With r2SCAN+rVV10, we obtain for the etch step *NH + HBr(g) → Br (on 1 Al) + *NH-H (HBr splitting its H-Br bond) on AlN(10-10) surface with one terminal Al-F bond per top-layer Al and one terminal N-H bond per top-layer N (0.93 nm² cell) an energy of the highest occupied state of the initial slab, referenced to vacuum of -8.55 eV, a vacuum-aligned LUMO level of the starting slab of -3.28 eV and a change in outward dipole moment per cell from the initial surface to the transition state of -0.10 e Å.